When Nb2SiO in P4/mmm (along: 1 0 1) is calculated with r²SCAN, the ideal strength in tension is 25.9 GPa and the elongation at peak tensile stress is 20 %.

When Mo3Os2SiC in Fd-3m (along: 1 0 0) is calculated with GGA-PBEsol, the ideal strength in tension is 34.1 GPa and the elongation at peak tensile stress is 16 %.

When NiCr2GeO6 in No. 146 (along: 0 0 1) is calculated with r²SCAN, the ideal strength in tension is 45.6 GPa and the elongation at peak tensile stress is 18 %.